Calculated properties

- low-density a-InGaZnO4 model with ρ = 4.75 g·cm⁻³, In atom (bonded to 4 O; to 5 O without the defect; 2.42 Å from the defect) at an O vacancy (charge +2; the missing O was bonded to 1 In, 1 Ga and 1 Zn; nearest metals In at 2.4 Å, Zn at 2.5 Å, Ga at 3.0 Å, Ga at 3.4 Å and Zn at 3.8 Å): DFT (r2SCAN) (remark: not checked against measurements; a learned potential made the glass; includes a lasting rearrangement of the glass; without the cell's charged background, about 0.2 eV higher per unit of positive charge; with the core hole its sign may differ) initial-state In 1s binding-energy shift (relative to its element's mean in the defect-free film) 0.39 eV, initial-state In 1s binding-energy shift (relative to the same atom without the defect) 0.29 eV